First-principles data

Task: estimate the HSE06 result for silicon replacing gallium in Sc3GaTe6 (Cmc21).
Answer: charge-state transition level (+/−) referenced to the VBM 0.88 eV and charge-state transition level (+/−) under the CBM 0.17 eV

Q: What does r2SCAN give for the (001) face of cobalt phosphoselenide (Pbca) (Se-terminated, with Co beneath, from the bulk band edges)?
A: The CBM depth below vacuum is 4.4 eV.

Q: What does r2SCAN+rVV10 with HSE06 band edges give for F on Te's site in CaTe2 (Pa-3) (in the growth that favours it most)?
A: The ΔH_f (E_F = E_VBM + E_g/2) is 0.91 eV.

Q: What does r2SCAN with HSE06 band edges give for a lutetium vacancy in Lu2Ti4O11 (C2/c) (in the growth that favours it most) (remark: further charges may be stable)?
A: The formation energy at the VBM for charge state +3 is 2.24 eV, the formation energy at the VBM for charge state +2 is 2.81 eV, the formation energy at the VBM for charge state +1 is 4.37 eV, the formation energy at the VBM for charge state 0 is 6.01 eV, the formation energy at the VBM for charge state -1 is 8.07 eV and the formation energy at the VBM for charge state -3 is 10.71 eV.